DFT results

According to optB88-vdW//rev-vdW-DF2, the reaction CoCp2* → Co(cyclo[CCHCHCHCH])(Cp)* + H* on Co/Si-terminated CoSi(100) precovered with 6.4 Cl per nm² (1.56 nm² cell) (remark: the same calculation in rev-vdW-DF2 missed its lab check on clean surfaces' barriers; any barrier to entering the layer is left out) has an energy of the transition state relative to the gas-phase reactant of -1.53 eV.
At the RPBE//rev-vdW-DF2 level, the reaction Ir(EtCp)(cod)* → Ir(EtCp)* + cod* on Ir(111) precovered with 5.6 CO per nm² (1.61 nm² cell, cod: 1,5-cyclooctadiene) (remark: the barrier may be too high, as the path starts above the reactants' lowest state; DFT didn't follow the whole path) shows an energy of the transition state relative to the gas-phase reactant of 4.38 eV.
At the RPBE//rev-vdW-DF2 level, SiCl₄* → SiCl₃* + Cl* over Si-terminated NiSi₂(111) in the presence of 5.2 CH₂CHCH₂ per nm² (1.15 nm² cell) (remark: the layer has a lower arrangement that the search missed; the surface itself rearranges; the search may have missed a lower arrangement of the layer; the barrier may be too low, as DFT didn't follow the whole path) shows an energy of the transition state relative to the gas-phase reactant of 3.42 eV.
At the RPBE//rev-vdW-DF2 level, the elementary step (CH₃)₂NNH₂* → CH₃N(CH₂)NH₂* + H* on (CH₃)₃CN-covered Mo(110) with 2.9 preadsorbed (CH₃)₃CN per nm² (1.75 nm² cell) (remark: any barrier to entering the layer is left out) shows an energy of the transition state relative to the gas-phase reactant of 2.01 eV.
At the optB88-vdW//rev-vdW-DF2 level, CH₃OH(ads) → CH₂OH(ads) + H(ads) on acetylacetonate-covered Rh(111) (1.9 ligands/nm²) (1.57 nm² cell, acac: acetylacetonate) (remark: the same calculation in rev-vdW-DF2 missed its lab check on clean surfaces' barriers; the barrier may be too high, as the path starts above the reactants' lowest state; any barrier to entering the layer is left out) shows an energy of the transition state relative to the gas-phase reactant of -0.17 eV.
According to RPBE//rev-vdW-DF2, the reaction SiH3N(CH3)2* → N(CH3)2* + SiH3* on Ru/Si-terminated CsCl-type RuSi(110) precovered with 12.3 F per nm² (0.97 nm² cell) (remark: the layer has a lower arrangement that the search missed; the surface itself rearranges; counts from the reactant's rearranged layer; the top may be too high, as its layer is in a higher form than the reactant's; may include a further rebuilding of the surface; only an estimate, as no saddle converged) has an energy of the transition state relative to the gas-phase reactant of 6.70 eV and an energy of the transition state less that on the clean surface, both relative to the gas of 6.48 eV.
According to rev-vdW-DF2, the reaction Ru(C2H5)Cp(CO)2* → Ru(cyclo[CCHCHCHCH])(C2H5)(CO)2* + H* on Ru(10-15) precovered with 8.9 CO per nm² (1.69 nm² cell) (remark: this method missed its lab check on clean surfaces' barriers; the barrier may be far too high, as the path may not begin at the reactant's lowest pose; any barrier to entering the layer is left out) has an energy of the transition state relative to the gas-phase reactant of -1.22 eV.
According to RPBE//rev-vdW-DF2, the reaction Cu(P(CH3)3)(acac)* → Cu(CH3C(O)CHC(CH2)O)(P(CH3)3)* + H* on Al-terminated θ-CuAl2(001) precovered with 16.4 H per nm² (1.83 nm² cell, acac: acetylacetonate) (remark: the surface itself rearranges; the layer rearranges into a higher form than its reference, and a lower one may exist; may include a further rebuilding of the surface; a lower path, on which other bonds change too, may exist) has an energy of the transition state relative to the gas-phase reactant of 2.76 eV.
According to RPBE//rev-vdW-DF2, the elementary step SiCl(CH₃)₃* + * → SiCl(CH₃)₂* + CH₃* on W(110) (remark: the path may rise further; a lower path, on which other bonds change too, may exist; only an estimate, as no saddle converged; further bonds break past the saddle) has an energy of the transition state relative to the gas-phase reactant of 1.31 eV.
At the rev-vdW-DF2 level, the reaction MoO2Br2* → MoO2Br* + Br* on Si-terminated Mo3Si(110) precovered with 3.7 N(CH3)2 per nm² (1.35 nm² cell) (remark: this method missed its lab check on clean surfaces' barriers; the barrier may be too high, as the path starts above the reactants' lowest state; the layer rearranges into a higher form than its reference, and a lower one may exist; the search may have missed a lower arrangement of the layer) shows an energy of the transition state relative to the gas-phase reactant of -1.78 eV and an energy of the transition state less that on the clean surface, both relative to the gas of 1.10 eV.
According to r2SCAN+rVV10//rev-vdW-DF2, the reaction Si3H8* → SiH3SiH2* + SiH3* on Si-terminated NbSi2(10-12) precovered with 3.9 N(CH3)2 per nm² (1.53 nm² cell) (remark: the same calculation in rev-vdW-DF2 missed its lab check on clean surfaces' barriers; the surface itself rearranges; the layer rearranges into a higher form than its reference, and a lower one may exist; any barrier to entering the layer is left out; only an estimate, as no saddle converged) has an energy of the transition state relative to the gas-phase reactant of 0.06 eV.
At the RPBE//rev-vdW-DF2 level, the reaction Co(tmeda)Cl2* → Co(CH3N(CH3)CH2CHN(CH3)CH3)Cl2* + H* on Si-terminated CoSi2(111) precovered with 8.1 H per nm² (1.49 nm² cell, tmeda: tetramethylethylenediamine) (remark: the layer has a lower arrangement that the search missed; the barrier may be too low, as DFT didn't follow the whole path) shows an energy of the transition state relative to the gas-phase reactant of 1.30 eV.
At the optB88-vdW//rev-vdW-DF2 level, SiH₂I₂* → SiH₂I* + I* on Ni/Si-terminated NiSi(111) with 5.2 I per nm² already adsorbed (1.16 nm² cell) (remark: the same calculation in rev-vdW-DF2 missed its lab check on clean surfaces' barriers; the surface itself rearranges) shows an energy of the transition state relative to the gas-phase reactant of 1.11 eV.
According to rev-vdW-DF2, the reaction O2* → 2 O* on Si-terminated tetragonal WSi2(112) precovered with 12.9 O per nm² (1.24 nm² cell) (remark: this method missed its lab check on clean surfaces' barriers; the surface itself rearranges; the layer rearranges into a higher form than its reference, and a lower one may exist; may include a further rebuilding of the surface; any barrier to entering the layer is left out) has an energy of the transition state relative to the gas-phase reactant of -2.22 eV.
According to rev-vdW-DF2, the elementary step RhF₆* → RhF₅* + F* on RhAl(110) (Al/Rh termination, CH₃CH(CH₂)CH₃ precoverage 3.0 nm⁻²) (1.01 nm² cell) (remark: this method missed its lab check on clean surfaces' barriers; further bonds break past the saddle) has an energy of the transition state relative to the gas-phase reactant of -7.64 eV.
According to RPBE//rev-vdW-DF2, the reaction Ti(N(CH3)2)2Cl2* → Ti(CH3NCH2)(N(CH3)2)Cl2* + H* on Si-terminated C54-TiSi2(111) precovered with 7.3 CH3 per nm² (1.36 nm² cell) (remark: the layer has a lower arrangement that the search missed; the surface itself rearranges; counts from the reactant's rearranged layer; may include a further rebuilding of the surface) has an energy of the transition state relative to the gas-phase reactant of 2.50 eV.